Calculated properties

clean (111) facet of bixbyite-structured In2O3, N atom (bonded to 2 O of the surface) of reacted NF3 (split into NO (with O from the slab, on O) and 3 × F (on In)), θ = 0.56 nm⁻² | r²SCAN+rVV10 (remark: other products may be lower) | shortest bond length N-O (to the surface) 1.17 Å | longest bond length N-O (to the surface) 1.43 Å | height above the adsorbate-free surface's top heavy atom 1.3 Å